formula & space group & theory & lowest q = 0 optical phonon frequency ν_opt (minus sign if imaginary) [cm^-1] \\
\hline
Ce2ZnNiN & P4/mmm & PBEsol & -39.84 \\
Ir1 O6 P1 Rb1 & P312, trigonal & MACE-MPA-0 (machine-learned potential) & 53.35 \\